{"compound": "Na4PtO4", "space_group": "I4/m", "method": "DFT (LDA)", "remark": "doubtful: it includes the strain energy of another functional's geometry", "E_form [eV per atom]": -1.4}
{"compound": "BaIn2Y", "space_group": "P4/mmm", "method": "GAM", "remark": "doubtful: it includes the strain energy of another functional's geometry", "E_form [eV per atom]": -0.3}
{"compound": "ordered Ba0.5Sr1.5HfSe4", "space_group": "Pm", "method": "MACE-MPA-0+D3(BJ) (machine-learned potential)", "E_form [eV per atom]": -1.7}
{"compound": "GePdZr", "space_group": "Pnma", "method": "DFT-HSE06", "remark": "doubtful: it includes the strain energy of another functional's geometry", "E_form [eV per atom]": -1.1}
{"compound": "CuGeHf2", "space_group": "P21/m", "method": "BEEF-vdW", "remark": "doubtful: it includes the strain energy of another functional's geometry", "E_form [eV per atom]": -0.4}
{"compound": "Ge4PdPtV6", "space_group": "Pm", "method": "PET-OMat-S (machine-learned potential)", "E_form [eV per atom]": -0.3}
{"compound": "Cs4O4Rh", "space_group": "C2/m", "method": "DFT-PBEsol", "E_form [eV per atom]": -1.2}
{"compound": "ordered Sn1.5SiGe0.5N4", "space_group": "Cm", "method": "DFT-PBEsol", "remark": "doubtful: two programs disagree under PBEsol", "E_form [eV per atom]": -0.2}
{"compound": "hexagonal Si2W", "method": "PET-OMAD-S (machine-learned potential)", "E_form [eV per atom]": -0.4, "expt.": "Si2W (C11 tetragonal, I4/mmm): formation enthalpy = -22 kcal/mol, or -0.318 eV/atom"}
{"compound": "Ru4TaTi3", "space_group": "P4/mmm", "method": "DFT-r2SCAN", "E_form [eV per atom]": -0.7}
{"compound": "Ag3Cu3NiZn", "space_group": "Amm2", "method": "DFT-HSE06", "remark": "doubtful: it includes the strain energy of another functional's geometry", "E_form [eV per atom]": 0.1}
{"compound": "Sn6Ge2TeSe7", "space_group": "I4/mmm", "method": "DFT-r2SCAN", "E_form [eV per atom]": -0.3}
{"compound": "GeMn3", "space_group": "Pm-3m", "method": "optPBE-vdW", "remark": "doubtful: it includes the strain energy of another functional's geometry", "E_form [eV per atom]": 0.0}
{"compound": "Ca2Mg5Y", "space_group": "I4/mmm", "method": "DFT-PBEsol", "E_form [eV per atom]": -0.1}
{"compound": "CaIr3RhSr", "space_group": "R3m", "method": "OFR2", "E_form [eV per atom]": -0.4}
{"compound": "GePb3Si3Sn", "space_group": "Cm", "method": "PET-OMAD-S (machine-learned potential)", "E_form [eV per atom]": 0.3}